Simulation summary

PET-OMat-S (machine-learned potential) gives Pt4VMnTa2 (Cmmm) a bulk modulus K of 207 GPa.